First-principles data

When HfH2 (I4/mmm) is measured, the density is 11.4 g/cm³.
Q: What does DFT (PBE) give for δ-HfH2?
A: The theoretical density is 11.41 g/cm^3, the ⟨d_NN⟩ is 2.043 Å, the cell length a is 4.719 Å and the average distance from the Hf site to its 8 nearest neighbors is 2.043 Å.